Calculations on CuAg9 (space group P4/mmm, tetragonal) with r2SCAN yield a volume of 16.7 Å³/atom.
Calculations on palladium(II) fluorosulfate (space group P-3, trigonal) with r2SCAN+rVV10 yield a volume of 13.5 Å³/atom.
With r2SCAN, we obtain for Sc3RhInGa2Ge2 (space group Amm2, orthorhombic) a volume of 18.1 Å³/atom.
Calculations on NiZn6 (space group Cmcm, orthorhombic) with r2SCAN yield a volume of 13.8 Å³/atom.